Computed values

Crystal	Case	Theory	Remark	Infrared intensity (per cell, field normal to the surface) [km/mol]
a-SiO2 with 4.1 surface OH sites per nm²	band of the bend of OH bonded to Si (the highest in wavenumber of 3 such; one mode per cell) at the reacting site before the step O-H* + Si(nPr)(OMe)3 → O-Si(nPr)(OMe)2* + MeOH, 1.5 nm² cell	PBEsol	not checked against measurements; one small patch, and a learned potential made the glass	10
clean 2×1-reconstructed Si(001) surface	band of the Si-Si stretch of SiH2 bonded to two Si (mixed with the motion of the slab's own bonds; the higher in wavenumber of 2 such; one mode per cell) at the reacting site after the step SiH2(g) → SiH2* (at the two atoms of one dimer (bare Si and bare Si)), 2.4 nm² cell	PBEsol	not checked against measurements; the product may have lower forms	0.1